- S at the Σ7 (111) twist grain boundary in fcc Cu, on Cu sites, solute coverage 0.86 atoms/nm²: r2SCAN (remark: the solute changed the boundary's structure) minimum S-Cu distance 2.34 Å, Bader partial charge on the S solute -0.76 e, normal expansion relative to the clean grain boundary 0.01 Å